- fluorinated β-Ga2O3(010), θ(F) = 11.6 nm⁻², ligand transfer F* + TiBr4 → Br* + TiFBr3, which hands Br to a top Ga atom (originally bonded to 3 F and 2 O), 1.37 nm² surface cell: RPBE//r²SCAN+rVV10 (remark: not checked against measurements; the surface is metastable, as it has a lower form) ΔE_min of the bound states found relative to the separated reactants -0.58 eV, ΔE (most strongly bound state found → separated products) -0.03 eV